Calculations on a pair made of a fluorine-on-oxygen substitution and a magnesium-on-hafnium substitution in ferroelectric orthorhombic hafnium oxide (charge 0, spin 1/2, on the O site with 3 Hf at a mean 2.10 Å, about C1 symmetry, nucleus: O with 3 Hf at 2.05 to 2.14 Å, 2.76 Å from the atom with the most spin) with r²SCAN on HSE06 geometries (remark: this charge is never the stable one; the electron may be partly the host's own) yield an eQV_zz/h at the ¹⁷O nucleus of 2.19 MHz and a Voronoi atomic spin population ρ of 0.025 electrons.
With r²SCAN on HSE06 geometries, we obtain for a pair made of a nitrogen-on-oxygen substitution and interstitial sodium in alpha-quartz silica (charge +1, spin 1/2, about C1 symmetry, nucleus: O with 2 Si at 1.59 to 1.62 Å, 2.74 Å from the atom with the most spin) an eQV_zz/h at the ¹⁷O nucleus of -4.56 MHz and a Voronoi atomic spin population ρ of 0.015 electrons.
Calculations on Mn on Hf's site in HfSiO4 [I41/amd] (charge +1, spin 2, about Cs symmetry, nucleus: O with 1 Si at 1.65 Å, 1 Mn at 1.90 Å and 1 Hf at 2.38 Å, 1.9 Å from the atom with the most spin) with r²SCAN on HSE06 geometries (remark: the ground state is unsure) yield an eQV_zz/h at the ¹⁷O nucleus of -5.04 MHz and a Voronoi atomic spin population ρ of 0.028 electrons.
Calculations on a manganese-on-hafnium substitution in ordered Hf0.5Zr0.5O2 [Pc] (polar orthorhombic phase, Hf and Zr in alternate (001) planes, charge -2, spin 5/2, about C1 symmetry, nucleus: O with 2 Zr at 1.97 to 2.07 Å and 1 Mn at 2.21 Å, 2.21 Å from the atom with the most spin, mean of 2 alike) with r²SCAN on HSE06 geometries (remark: the sign means little, as η is near 1) yield an eQV_zz/h at the ¹⁷O nucleus of 1.10 MHz.
Calculations on a gallium-on-zirconium substitution in monoclinic zirconia (charge 0, spin 1/2, about C1 symmetry, nucleus: O with 3 Zr at 2.03 to 2.18 Å, 2.93 Å from the atom with the most spin) with r²SCAN on HSE06 geometries (remark: a lower, rearranged state exists) yield an eQV_zz/h at the ¹⁷O nucleus of -1.05 MHz and a Voronoi atomic spin population ρ of 0.034 electrons.
With r²SCAN on HSE06 geometries, we obtain for a pair made of a gallium-on-aluminum substitution and the aluminum vacancy in α-alumina (charge 0, spin 3/2, about C1 symmetry, nucleus: O with 4 Al at 1.86 to 2.07 Å, 4.82 Å from the atom with the most spin) (remark: a state with opposed spins is lower; the ground state is unsure) an eQV_zz/h at the ¹⁷O nucleus of 3.31 MHz and a Voronoi atomic spin population ρ of 0.145 electrons.